Crystal  Space group  System  Functional  Work function [eV]
ZrSc$_2$Mg$_2$(101)  I4/mmm, tetragonal  9.5 Å thick film  DFT (r2SCAN)  3.40
PdIr$_2$Si$_2$(100)  P4/mbm, tetragonal  7.0 Å thick film  DFT (PBEsol)  5.07